DFT results

At the PBEsol level, ScNb₃C₂P₂ (P3m1) shows an electronic DOS in a window of about ±0.2 eV centered on the Fermi energy of 0.232 states/eV per atom.
According to PBEsol, ZrCo₂P₂ (P3̄m1) (remark: doubtful: the average over energy may be far from the value at the Fermi level itself, and can even change the other way) has an electronic DOS in a window of about ±0.2 eV centered on the Fermi energy of 0.811 states/eV per atom.
At the WC level, CrRuFeAl (F-43m) shows an electronic DOS in a window of about ±0.2 eV centered on the Fermi energy of 0.832 states/eV per atom, an average Fermi velocity of 1.447 10⁵ m/s, a spin polarization ratio near the Fermi energy of 89.57 % and a largest local magnetic moment (spin contribution) of 1.106 μB.
According to MS2, ordered Nb₃In₀.₅Ga₀.₅ (Pm3̄) (remark: doubtful: the cell's symmetry or starting geometry may have kept it from a lower structure) has an electronic DOS in a window of about ±0.2 eV centered on the Fermi energy of 1.425 states/eV per atom.
At the HISS level, plutonium (Fddd) (+3.6% biaxial strain in the (010) plane, other dimensions held) (remark: doubtful: it relaxed to a cell whose proportions differ from the given one's by over 8%) shows an electronic DOS in a window of about ±0.2 eV centered on the Fermi energy of 0.345 states/eV per atom, an average Fermi velocity of 3.215 10⁵ m/s, a total energy per atom referenced to zero strain of 89.65 meV atom⁻¹ and an average of the two in-plane principal stresses (tension taken as positive) of 21.31 GPa.
At the r2SCAN level, WSiC₂ (P6₃mc) (on the lattice of TiSiC2) shows an electronic DOS in a window of about ±0.2 eV centered on the Fermi energy of 0.513 states/eV per atom.
According to PBEsol, Mn₅Ge (R32) (remark: not the ground state) has an electronic DOS in a window of about ±0.2 eV centered on the Fermi energy of 1.443 states/eV per atom, a spin polarization ratio near the Fermi energy of 16.89 %, a G_H of 50.34 GPa, a Young's modulus E in the Hill approximation of 141.2 GPa, an elastic stiffness constant C11 of 344.8 GPa and an elastic stiffness constant C12 of 233.9 GPa.
At the LDA level, C40 titanium disilicide (P6₂22) (+1% biaxial strain in the (10-10) plane) shows an electronic DOS in a window of about ±0.2 eV centered on the Fermi energy of 0.404 states/eV per atom, a total energy per atom referenced to zero strain of 3.423 meV atom⁻¹ and an average of the two in-plane principal stresses (tension taken as positive) of 4.081 GPa.
At the LDA level, BaAu₂Al₂ (P4/nmm) (at 0.5 GPa) shows an electronic DOS in a window of about ±0.2 eV centered on the Fermi energy of 0.613 states/eV per atom.
According to PBEsol, Ti₃NbSi₂ (Fmm2) (on the lattice of ZrTi3Si2) has an electronic DOS in a window of about ±0.2 eV centered on the Fermi energy of 0.594 states/eV per atom.
According to AM05, Ca₆In₂O (Fm3̄m) has an electronic DOS in a window of about ±0.2 eV centered on the Fermi energy of 1.058 states/eV per atom.
At the optB88-vdW level, NiPtCuAl₃ (Pmm2) shows an electronic DOS in a window of about ±0.2 eV centered on the Fermi energy of 0.437 states/eV per atom.